Simulation summary

rhombohedral silver chromium diselenide (No. 160), neutral fluorine at an interstitial site, +1% biaxial (0001) strain, 28-atom supercell, elemental reference states by DFT-LDA (remark: doubtful: it includes the strain energy of another functional's geometry) → formation energy -2.28 eV
tetragonal hafnium titanate (No. 141) by DFT (r2SCAN) → volume per atom 12.1 Å^3/atom
triclinic MnBi2Se4 (No. 2), neutral vacancy on the selenium sublattice (site 3 of 4), 28-atom simulation cell, with respect to the elemental phases by DFT (PBEsol) (remark: not the ground state) → formation energy 1.86 eV
KInS2 (R-3m), (11-20) surface, 7.8 Å film by DFT (r2SCAN) → surface energy σ 0.26 J m-2
rhombohedral TiCrC2 (No. 166), neutral vacancy on the titanium sublattice, supercell of 28 atoms by r2SCAN+rVV10 → electronic density of states near the Fermi level (within about 0.4 eV) 0.466 states/eV per atom
orthorhombic GaAlN2 (No. 26), neutral vacancy on the gallium sublattice, 32-atom simulation cell, with respect to the elemental phases by DFT (r2SCAN) (remark: doubtful: it includes the strain energy of another functional's geometry) → formation energy 7.35 eV
monoclinic HfGeN2O (No. 9), (010) face, 6.2 Å thin film by DFT (PBE) → calculated energy gap 1.82 eV
orthorhombic Sn3ZnO4 (No. 25) by PBE0@PBE → calculated energy gap 1.63 eV
orthorhombic Al6P2AsSb3 (No. 25) by DFT (PBEsol) → a 4.139 Å, b lattice parameter 4.139 Å, lattice parameter c 17.46 Å
rhombohedral Ca2Pt3O8 (No. 166) by WC → electron band mass 1.55 mₑ
orthorhombic molybdenum diphosphide (No. 36), (010) face, 22.3 Å thin film by DFT-LDA → WF 4.99 eV
rhombohedral ZnCdGeSiO6 (No. 146) by DFT (PBEsol) → heat of formation -1.89 eV atom⁻¹